crystal & symmetry & method & density [g/cm³] & energy above competing phases [meV/atom] & cohesive energy [eV/atom] \\
\hline
Be2TeSe & P-4m2 & r²SCAN+rVV10 & 4.74 & 42 & 3.91 \\
TiMn$_2$Ba$_4$SbO$_{11}$ & I4$_1$md, tetragonal & DFT (r2SCAN) & 6.26 & 46 & 5.49 \\